MgMn2O8, Re atom occupying a Mn lattice site in a sheet, 1 in 6
functional: HISS
remark: doubtful
ionization energy: 10.2 eV

Mg2Cd2ZnS5(100) surface (space group Imm2, No. 44), 8.0 Å film
functional: DFT-PBEsol
ionization energy: 6.1 eV

BaC2 (space group C2/c), (010) surface, 4.7 Å film
functional: optB88-vdW
ionization energy: 4.5 eV

trigonal Li2ZrF6(10-10) surface, 12.9 Å film
functional: DFT-r2SCAN
ionization energy: 9.3 eV

BaZnO2 (space group Pnma), (100) surface, 9.0 Å film
functional: DFT-HSE06
ionization energy: 3.8 eV

KCNS, (010)-oriented slab, about 13 Å thick, with O for the outermost S
functional: optB88-vdW
ionization energy: 5.9 eV

NaAlP2Se6 (space group C2, No. 5), two-dimensional (2D) nanosheet, 2 layers
functional: r2SCAN+rVV10
ionization energy: 6.3 eV

Al2AsBi(110) surface (space group I-42d, No. 122), 10.6 Å film
functional: rev-vdW-DF2
ionization energy: 4.9 eV